{"compound": "Al4GdNd3O12", "space_group": "Pm, monoclinic", "system": "(121)-oriented surface", "method": "band alignment (HSE06, as a correction to r²SCAN)", "remark": "4f levels left out", "HSE06 electron injection barrier from cubic SiC [eV]": 2.14, "HSE06 VBO for holes coming from cubic SiC [eV]": 1.23, "minimum band offset relative to cubic SiC at the most stable surface (HSE06) [eV]": 1.23}
{"compound": "H-type lanthanum disilicate", "system": "(001)-oriented surface, against: SiC", "method": "band alignment (HSE06, as a correction to r²SCAN)", "HSE06 electron injection barrier from cubic SiC [eV]": 3.41, "HSE06 VBO for holes coming from cubic SiC [eV]": 0.94, "minimum band offset relative to cubic SiC at the most stable surface (HSE06) [eV]": 0.94}